First-principles data

| crystal | space group | case | method | result |
|---|---|---|---|---|
| SrMgGaGe2(100) surface | I-4m2, tetragonal | 4.3 Å film | rev-vdW-DF2 | work function 3.6 eV |
| HfNb2WN4(11-20) surface | P-6m2, hexagonal | 4.5 Å film | r²SCAN+SOC | work function 3.9 eV |
| ZrTi3Au4 | P4mm | neutral O interstitial, 32-atom cell, from the pure elements | r²SCAN | formation energy -4.7 eV |
| ordered W0.25Mo0.75S1.5Se0.5 | Imm2, orthorhombic | - | evGW@r²SCAN | computed widest gap near the Fermi level 1.272 eV; computed gap between filled and empty levels 1.272 eV |
| Fe2Sb3 | R-3c, rhombohedral | - | HISS | density of states within about 0.2 eV of the Fermi level 0.336 states/eV per atom; spin polarisation near the Fermi level -0.25 %; largest spin moment on one atom 2.277 μB |
| LaPdGa5 | P4/mmm, tetragonal | Sr-for-La substitution, 1 in 4 | HSE | density of states within about 0.4 eV of the Fermi level 0.341 states/eV per atom |
| Ti3Cu4Al2(11-20) surface | P-3m1, trigonal | 8.5 Å film | GGA-PBEsol | density of states within about 0.2 eV of the Fermi level 0.729 states/eV per atom; spin polarisation near the Fermi level -4.52 %; largest spin moment on one atom 0.626 μB |
| NaAlP2S6 | Fdd2, orthorhombic | neutral Na self-interstitial, 40-atom cell, from the pure elements | GGA-PBEsol | formation energy -0.3 eV |